Computed values

CH2CHCHC* → CHCHCHC* + H* on Rh(111) was studied in rev-vdW-DF2 (remark: not checked against measurements), where its ΔE of reaction with adsorbates at infinite separation equals -0.03 eV. Within r²SCAN+rVV10//rev-vdW-DF2, cyclo[C(CH2CH3)CH2CH2CH2CHCH]_ads → cyclo[C(CH2CH3)CH2CH2CHCHCH]_ads + H_ads at the molybdenum (110) surface (remark: not checked against measurements) is found to have a ΔE of reaction with adsorbates at infinite separation of -0.71 eV.